HSE06 run on BaLa5Sb6 in C2/m finished: density of states within about 0.4 eV of the Fermi energy = 0.413 states/eV per atom
r2SCAN+D3(BJ) run on TaNbN (tantalum niobium nitride) in #164, point defect Nb_i^{0}, 24-site supercell finished: density of states within about 0.4 eV of the Fermi energy = 0.473 states/eV per atom
PET-OMat-S (machine-learned potential) run on intermetallic MgTi5 in #187, (11-20) slab, 8.8 Å thick film finished: γ_surf = 1.56 J m⁻²
GGA-PBEsol run on NbCo in P63/mmc finished: unit cell dimension a = 4.965 Å, lattice parameter c = 7.687 Å, mass per unit volume = 9.218 g/cc, mean nearest-neighbor separation = 2.493 Å, shortest interatomic distance = 2.321 Å
GGA-PBEsol run on intermetallic Ni3Cu2Al3 in #2 finished: density of states within about 0.4 eV of the Fermi energy = 0.441 states/eV per atom, isotropic shear modulus μ (Hill approximation) = 64.54 GPa, E_Hill = 171.3 GPa, Poisson's ratio (Hill) = 0.327, longitudinal acoustic velocity (polycrystalline average) = 6.094 km/s, transverse acoustic velocity vT in polycrystalline form = 3.087 km/s
r2SCAN-L run on In4N2PSb in #38, point defect Te_Sb, 1 out of 4 (remark: doubtful: it includes the strain energy of another functional's geometry) finished: ΔE_sub = -0.61 eV
r2SCAN+rVV10 run on Zr5RuCo4 in P4/mmm, (110) surface, 9.0 Å film finished: density of states within about 0.2 eV of the Fermi energy = 0.659 states/eV per atom, spin polarization near the Fermi level = 9.61 %, largest atomic spin magnetic moment = 1.468 μB
MEAM (force field) run on intermetallic Fe8Pt in #139 finished: compression modulus = 180 GPa
r²SCAN run on intermetallic Nb11W in #71, (001) slab, 9.8 Å thick film finished: work function Φ = 3.58 eV
LDA run on Cd7S6Se in R3m, neutral H interstitial, 42-atom cell, from the pure elements (remark: doubtful: it includes the strain energy of another functional's geometry) finished: energy of formation = 1.29 eV
PET-MAD-S 1.6 (machine-learned potential) run on ScZr3In3 in P63/m finished: isotropic shear modulus μ (Hill approximation) = 23.10 GPa, E_Hill = 62.42 GPa, elastic stiffness c11 = 101.7 GPa, elastic stiffness c12 = 53.74 GPa, elastic stiffness c13 = 52.26 GPa, elastic stiffness c33 = 109.9 GPa
HSE06 run on AuCuIn in I4mm, (110) surface, 9.6 Å film (remark: doubtful: it includes the strain energy of another functional's geometry) finished: γ_surf = 0.47 J m⁻²